DFT results

According to RPBE//r2SCAN+rVV10, the etch step *HfF3 + HF(g) → *HfF3-F + H (on 1 OH), where F is shared with Hf (HF splitting its H-F bond; once the site has reacted with 3 HF) on clean monoclinic HfO2(001) surface (1.06 nm² surface cell) (remark: not checked against measurements; the surface is metastable, as it has a lower form) has an adsorption energy before reaction (negative if bound) of -0.39 eV and a reaction energy (from the separated reactants to the product) of -0.77 eV.
At the RPBE//r2SCAN+rVV10 level, the etch step (*Ge)3GeF + MeOH(g) → (*Ge)3Ge(OCH3) + HF(g) (MeOH replacing F) on mono-F-terminated Ge(111), one F per top-layer Ge (1.25 nm² surface cell) (remark: not checked against measurements) shows an adsorption energy before reaction (negative if bound) of 0.10 eV, a reaction energy (from the separated reactants to the separated products) of 0.21 eV, a reaction energy (from the separated reactants to the adsorbed products, before desorption) of 0.27 eV and a desorption energy of the gaseous product of -0.06 eV.